Calculated properties

rVV10 gives As1 S1 Si1 (P1̄) (+1.2% uniaxial strain along [100]) an average volume per atom of 23.8 Å3/atom.

DFT (r2SCAN) gives Cd4 Se1 Te3 (P3m1) an average volume per atom of 33.6 Å3/atom.